First-principles data

Compound, System, Method, Remark, Reaction threshold energy from thermochemistry at 0 K [eV]
gas-phase dissociative electron attachment e⁻ + Ta(NEt)Cl3 → Ta(NEt)Cl2⁻ + Cl, -, r²SCAN-D4//ωB97X-D3(BJ), not checked against measurements, 3.70
"e + ZrH2F2 → F + ZrH2F+ + 2e (dissociative ionization, gas phase)", -, CCSD(T)//ωB97X-D3(BJ), not checked against measurements, 14.49
gas-phase ion-pair formation e⁻ + SiMe2Br2 → SiMe2Br⁺ + Br⁻ + e⁻, -, ωB97M-V//ωB97X-D3(BJ), not checked against measurements, 7.49
F⁻ production by DEA to gas-phase SFBr with SBr as the neutral fragment, -, B2GP-PLYP-D3(BJ)//ωB97X-D3(BJ), not checked against measurements, -0.03
the gas-phase dissociative ionization e⁻ + MgHEt → MgH⁺ + C2H5 + 2 e⁻, -, ωB97M-V//ωB97X-D3(BJ), not checked against measurements, 9.33
the gas-phase ion-pair formation e⁻ + ZnH(OSiMe3) → ZnH⁺ + OSiMe3⁻ + e⁻, -, PBE0-D3(BJ)//ωB97X-D3(BJ), not checked against measurements, 9.58
ion-pair production in the gas phase (e + CoOF2 → CoOF⁺ + F⁻ + e), -, ωB97M-V//ωB97X-D3(BJ), "not checked against measurements; unsure, as CCSD(T) disagrees; a ground state's spin is unsure; spin-contaminated", 10.63
O⁻ production by DEA to gas-phase AlOF with AlF as the neutral fragment, -, CCSD(T)//ωB97X-D3(BJ), not checked against measurements, 2.75
the gas-phase dissociative electron attachment e⁻ + AgCl(CO) → AgCl⁻ + CO, -, B2GP-PLYP-D3(BJ)//ωB97X-D3(BJ), not checked against measurements, -0.35
the gas-phase dissociative ionization e⁻ + AsCl2(OEt) → AsCl2 + OEt⁺ (rearranged) + 2 e⁻, -, CCSD(T)//ωB97X-D3(BJ), not checked against measurements, 9.60
gas-phase dissociative ionization e⁻ + AlMe2(hfac) → AlMe2 + hfac⁺ (rearranged) + 2 e⁻, hfac: hexafluoroacetylacetonato, r²SCAN-D4//ωB97X-D3(BJ), not checked against measurements, 15.95
gas-phase dissociative ionization e⁻ + HfCl2(NMe2)2 → HfCl(NMe2)2 + Cl⁺ + 2 e⁻, -, PBE0-D3(BJ)//ωB97X-D3(BJ), not checked against measurements, 18.38